First-principles data

freestanding (001)-oriented monoclinic Hf0.5Zr0.5O2 (P21/c) thin film with a thickness of 6 cation layers, Hf/Zr/Hf/Zr plane sequence, bare faces by PBEsol in Quantum ESPRESSO on r2SCAN+rVV10 geometries (remark: not checked against measurements) → surface energy (mean of both faces) 1.62 J/m2
a free-standing (100) film of 8 cation layers cut from monoclinic (P21/c) ZrO2, bare by LDA on r2SCAN+rVV10 geometries (remark: not checked against measurements) → surface energy (mean of both faces) 1.82 J/m2, energy relative to the bulk monoclinic (P21/c) phase 393.3 meV per cation, magnitude of the difference between its faces' vacuum levels 0.00 eV
isolated slab with 2 metal-atom layers built from bulk ferroelectric Pca21 HfO2 in the (001) orientation, P along c, adsorption of 1 OH⁻ on the P+ surface and 1 H⁺ on the P− surface per 26 Å² by r2SCAN+rVV10 (remark: not checked against measurements) → surface energy (mean of both faces, relative to the crystal and free H2O at 0 K) 1.43 J/m2, energy relative to the bulk monoclinic (P21/c) phase and free H2O at 0 K 1215.0 meV per cation, energy of the crystal that it was cut from relative to the bulk monoclinic (P21/c) phase 44.8 meV per cation